Simulation summary

Y₃Rh₂PtIn₃ (P6̄2m) / r2SCAN-L (remark: doubtful) / average DOS within approximately ±0.2 eV of the Fermi level: 0.621 states/eV per atom
HfTiVSe₆ (Cm), uniaxial [010] strain of +3%, laterally clamped / BEEF-vdW / average DOS within approximately ±0.2 eV of the Fermi level: 0.538 states/eV per atom / spin polarization near E_F: 79.37 % / largest atomic spin magnetic moment: 1.294 μB / energy difference ΔE with respect to the unstrained lattice: 5.827 meV atom⁻¹ / uniaxial stress (+ tensile, − compressive): 2.445 GPa
TaCo₂Al₅ (I4/mmm) / GGA-PBEsol / average DOS within approximately ±0.2 eV of the Fermi level: 0.214 states/eV per atom / Voigt–Reuss–Hill shear modulus: 109.0 GPa / Young's modulus (Voigt–Reuss–Hill average): 265.5 GPa / second-order elastic constant C11: 296.4 GPa / second-order elastic constant C12: 85.22 GPa / second-order elastic constant C13: 98.81 GPa
TiMo3 (Immm) / mBEEF / average DOS within approximately ±0.2 eV of the Fermi level: 0.636 states/eV per atom / average band velocity magnitude at E_F: 5.189 10⁵ m/s
Cs₃O₄F (I4/mmm) / GGA-PBEsol / average DOS within approximately ±0.2 eV of the Fermi level: 1.480 states/eV per atom
CrAl₅ (P6̄2m) / PBEsol+SOC / average DOS within approximately ±0.2 eV of the Fermi level: 0.790 states/eV per atom / largest atomic spin magnetic moment: 1.098 μB / maximum on-site orbital magnetic moment (absolute value): 0.022 μB
Y₄Pt₃Ga (Pmm2), (001) in-plane biaxial strain of -1% / HSE06 / average DOS within approximately ±0.2 eV of the Fermi level: 0.621 states/eV per atom / energy difference ΔE with respect to the unstrained lattice: 1.957 meV atom⁻¹ / average in-plane stress (tensile positive): -1.390 GPa
FeCo5Cd2 (I4/mmm) / GGA-PBEsol / average DOS within approximately ±0.2 eV of the Fermi level: 0.987 states/eV per atom / spin polarization near E_F: -60.29 % / largest atomic spin magnetic moment: 2.575 μB / MAE (positive for easy axis): -0.087 meV atom⁻¹ / E_MCA/V (easy axis positive): -1.104 MJ/m³ / local orbital moment on the most magnetic species: 0.046 μB
ReNiZn₄Cd₂ (P4/mmm) / GGA-PBEsol / average DOS within approximately ±0.2 eV of the Fermi level: 0.411 states/eV per atom
Co₂AuCuSn₄ (P3̄m1) / LDA (VWN) / average DOS within approximately ±0.2 eV of the Fermi level: 0.625 states/eV per atom
RuSi₂ (Fm3̄m) / LDA / average DOS within approximately ±0.2 eV of the Fermi level: 0.725 states/eV per atom / average band velocity magnitude at E_F: 5.809 10⁵ m/s
PdPtSi₂ (P4mm), -1% axial strain in the [100] direction / HSE06 / average DOS within approximately ±0.2 eV of the Fermi level: 0.133 states/eV per atom / energy difference ΔE with respect to the unstrained lattice: 0.173 meV atom⁻¹ / uniaxial stress (+ tensile, − compressive): -0.459 GPa
Li4Zn3 (I4/mmm) / LDA / average DOS within approximately ±0.2 eV of the Fermi level: 0.340 states/eV per atom
CoPtNi2Al4 (P4mm) / HSE03 / average DOS within approximately ±0.2 eV of the Fermi level: 0.311 states/eV per atom / spin polarization near E_F: -8.95 % / largest atomic spin magnetic moment: 1.347 μB
Ru₃Pt₂NiAl₂ (P4/mmm), strained +1.8% in shear between [001] and [110] / LAK / average DOS within approximately ±0.2 eV of the Fermi level: 0.929 states/eV per atom
YAg (Cmcm) / r²SCAN / average DOS within approximately ±0.2 eV of the Fermi level: 0.838 states/eV per atom / average band velocity magnitude at E_F: 3.496 10⁵ m/s